Computed values

According to r2SCAN, monoclinic InNaSe2 (space group C2, #5) has a mean distance from the Se site to its 2 nearest neighbours of 2.612 Å.